Calculations on TaWS2Se2 (P3m1) with rVV10 yield a density of states within about 0.4 eV of the Fermi level of 0.382 states/eV per atom. Calculations on Nb$_3$B$_2$ (P4/mbm) with DFT-PBEsol yield a density of states within about 0.4 eV of the Fermi level of 0.322 states/eV per atom.